* YbF3 (Pnma): r²SCAN shifted to the HSE06 gap direct absorption edge (α = 1 μm⁻¹) 6.40 eV, computed onset–gap separation (E_onset − E_gap) 0.07 eV, direct absorption edge (α = 10 μm⁻¹) 13.35 eV, α at 589 nm (direct transitions only) 0.00 per μm, maximum theoretical PV efficiency for a 0.5-micrometer-thick absorber (direct absorption only) 0.0 %
* KBrO2F2 (Cmcm): r²SCAN shifted to the HSE06 gap direct absorption edge (α = 1 μm⁻¹) 6.11 eV, computed onset–gap separation (E_onset − E_gap) 0.14 eV, direct absorption edge (α = 10 μm⁻¹) 6.15 eV, α at 589 nm (direct transitions only) 0.00 per μm, maximum theoretical PV efficiency for a 0.5-micrometer-thick absorber (direct absorption only) 0.0 %
* Zn4AuCu (C2/m): r²SCAN interband contribution to ε_2 at 3 eV 9.4, interband contribution to ε_2 at 5 eV 3.9
* Ca5(HAsO4)2(AsO4)2·4H2O (C2/c): r²SCAN conduction-band density-of-states effective mass 0.51 mₑ, effective conduction band density of states (300 K) 9.1e+18 cm^-3, energy difference between the first and second conduction bands 1.20 eV, valence-band hole effective mass 19 mₑ, hole DOS effective mass 16 mₑ, valence band effective density of states N_v at 300 K 1.6e+21 cm^-3
* Al2GeS4 (C2/m): r²SCAN shear modulus of elasticity 40.2 GPa, Young modulus 101 GPa, lateral contraction ratio ν 0.26, ρ_calc 3.15 g cm⁻³, bulk modulus 68.4 GPa, universal elastic anisotropy (A_U) 1.1
* RuLa2Ra4SbO12 (R-3m): r²SCAN computed band gap including spin-orbit coupling 1.50 eV
* RhBiBa2O6 (Fm-3m): r²SCAN number of electrons in occupied 5p states per Ba atom 5.9, centre of gravity of the occupied Ba 5p states with respect to the Fermi energy -11.85 eV, number of electrons in occupied 6s states per Bi atom 1.6, centre of gravity of the occupied Bi 6s states with respect to the Fermi energy -8.27 eV, number of electrons in occupied 6p states per Bi atom 1.2, centre of gravity of the occupied Bi 6p states with respect to the Fermi energy -5.02 eV
* HfPt2Ge (Cmcm): r²SCAN Bader volume averaged over Pt sites 20.1 Å^3, Bader volume averaged over Hf sites 13.0 Å^3, Bader volume averaged over Ge sites 13.3 Å^3